Calculated properties

CaRhCu in Imma, (101) surface by RPBE -> adsorption energy of whole CO2 in RPBE -1.54 eV
calcium nickel nitride (CaNiN) in P4_2/mmc, #131, (001)-oriented surface by RPBE -> adsorption energy of whole CO2 in RPBE -0.87 eV
ilmenite CoTiO3(10-14) by RPBE -> adsorption energy of whole CO2 in RPBE -0.08 eV
intermetallic ZrCuZn5(112) in P4/mmm, #123 by RPBE -> adsorption energy of whole CO2 in RPBE -0.43 eV
intermetallic Sr3Bi5(010) in Fdd2, #43 by RPBE -> adsorption energy of whole CO2 in RPBE -0.35 eV
SrRhSn4 in Cmcm, (010) surface by RPBE -> adsorption energy of whole CO2 in RPBE -0.13 eV
Zr5TcZn4 in P4/mmm, (001) surface by RPBE -> adsorption energy of whole CO2 in RPBE -2.80 eV
Ce2CoCuGe4 in Amm2, (113) surface by RPBE -> adsorption energy of whole CO2 in RPBE -0.55 eV